First-principles data

When a slab cut parallel to the (0001) plane of Pd3Cu (approx. thickness 9 Å, Zn instead of the outermost Cu) is calculated with hybrid DFT (HSE06), the calculated Eg is 0.00 eV.